| formula | space group | functional | result |
|---|---|---|---|
| Ag₂SiO₃ (silver metasilicate) | P2₁2₁2₁ | HSE06 | calculated least direct gap 1.80 eV |
| WMoTe₂S₂ | Pmn2₁ | HSE06 | calculated least direct gap 0.11 eV |
| LiNb₃O₅F₆ | C2/c | r2SCANh | calculated least direct gap 4.71 eV; calculated band gap with spin-orbit coupling 4.53 eV; density 3.88 g/cm³; energy above competing phases 48 meV/atom |
| MnPt₃O₈ | P2/m | HSE06 | calculated least direct gap 1.26 eV; calculated band gap with spin-orbit coupling 1.06 eV; density 10.39 g/cm³; energy above competing phases 11 meV/atom |